{"formula": "NbO(PO4)", "sg": "No. 2", "xc": "DD-RSH-CAM with spin-orbit coupling", "calculated DD-RSH-CAM direct–fundamental gap difference E_g,dir − E_g [eV]": 0.09}